Computed values

With r2SCAN, we obtain for substitutional Zn on the In site in InVSe₂ in P6̄m2, No. 187 (1 out of 9) a near-Fermi-level density of states (DOS, window half-width ≈ 0.4 eV) of 0.544 states/eV per atom. Calculations on Sr₂Au in I4/mcm, No. 140 with r2SCAN+D4 yield a near-Fermi-level density of states (DOS, window half-width ≈ 0.4 eV) of 0.746 states/eV per atom. Calculations on a neutral vacancy on the Si sublattice (next to 2 Co, 4 Ni and 3 Pt) in CoPt₄Ni₃Si₄ in Pm, No. 6 (supercell size: 24 atoms) with OFR2 yield a near-Fermi-level density of states (DOS, window half-width ≈ 0.4 eV) of 0.614 states/eV per atom. Calculations on a neutral vacancy on the Pt sublattice in PtAg₅ in P4/mmm, No. 123 (supercell size: 24 atoms) with PBEsol yield a near-Fermi-level density of states (DOS, window half-width ≈ 0.4 eV) of 0.352 states/eV per atom. Calculations on Ru₄Al₅Ge in Cmmm, No. 65 with SCAN yield a near-Fermi-level density of states (DOS, window half-width ≈ 0.4 eV) of 0.194 states/eV per atom. Calculations on MgCd2Y3Cu3 in Amm2 with LDA yield a near-Fermi-level density of states (DOS, window half-width ≈ 0.4 eV) of 0.759 states/eV per atom. With r2SCAN, we obtain for Mn₈InCo₁₅Si₈ in F4̄3m, No. 216 a near-Fermi-level density of states (DOS, window half-width ≈ 0.4 eV) of 0.286 states/eV per atom, a spin polarisation near the Fermi level of 47.53 % and a max. atomic spin moment ms of 3.340 μ_B. Calculations on substitutional La on the Sc site (next to 8 Mg and 6 Sc) in CaMg₅Sc₄ in P4/mmm, No. 123 (1 out of 16) with LDA yield a near-Fermi-level density of states (DOS, window half-width ≈ 0.4 eV) of 1.108 states/eV per atom. With LDA, we obtain for Ba2CuSi3 in Fmmm a near-Fermi-level density of states (DOS, window half-width ≈ 0.4 eV) of 0.411 states/eV per atom. Calculations on Y₂AlCo₂Ir in C2/m, No. 12 with revTPSS yield a near-Fermi-level density of states (DOS, window half-width ≈ 0.4 eV) of 1.006 states/eV per atom. Calculations on a neutral Ir-on-Rh antisite in Ir3Rh in C2/m (32-atom cell) with r2SCAN+SOC yield a near-Fermi-level density of states (DOS, window half-width ≈ 0.4 eV) of 0.972 states/eV per atom. With MGGAC, we obtain for YbRhIn5 in P4/mmm (remark: doubtful) a near-Fermi-level density of states (DOS, window half-width ≈ 0.4 eV) of 0.361 states/eV per atom. With HSE06, we obtain for substitutional Lu on the Ru site in B2 ruthenium aluminide (1 out of 16) a near-Fermi-level density of states (DOS, window half-width ≈ 0.4 eV) of 0.489 states/eV per atom. Calculations on Zr₃Ti₃Sn₂Si in P6̄2m, No. 189 with HSE12s yield a near-Fermi-level density of states (DOS, window half-width ≈ 0.4 eV) of 0.440 states/eV per atom. Calculations on TaIrCo in P6₃/mmc, No. 194 with r2SCAN+rVV10 yield a near-Fermi-level density of states (DOS, window half-width ≈ 0.4 eV) of 0.634 states/eV per atom. Calculations on Ba₂Pd₃As₃ in Immm, No. 71 with rev-vdW-DF2 yield a near-Fermi-level density of states (DOS, window half-width ≈ 0.4 eV) of 0.384 states/eV per atom.